monoclinic NiC2N2SeS [Cm], +3% uniaxial deformation along [010], cell otherwise fixed
functional: DFT-HSE06
largest local magnetic moment (spin contribution): 1.561 μ_B

tetragonal Fr2MnI2Cl4 [I4/mmm]
functional: TASK
largest local magnetic moment (spin contribution): 3.621 μ_B

rhombohedral Cd2HgMnS4 [R3m]
functional: DFT-r2SCAN
remark: not the ground state
largest local magnetic moment (spin contribution): 4.435 μ_B

monoclinic Li2MoOF5 [Cm]
functional: DFT-HSE06
largest local magnetic moment (spin contribution): 0.532 μ_B

rhombohedral InFeB2O6 [R-3], ε_[11-20] = +1%, uniaxial
functional: r2SCAN+rVV10
remark: not the ground state
largest local magnetic moment (spin contribution): 4.131 μ_B

tetragonal Cs2KMoBrF5 [I4mm]
functional: DFT-r2SCAN
remark: doubtful: two programs disagree under PBEsol
largest local magnetic moment (spin contribution): 1.959 μ_B

monoclinic CoNiF2Br2 [Pm]
functional: HISS
largest local magnetic moment (spin contribution): 2.691 μ_B

monoclinic Sc2MnNbO7 [Cm]
functional: HLE17
largest local magnetic moment (spin contribution): 3.763 μ_B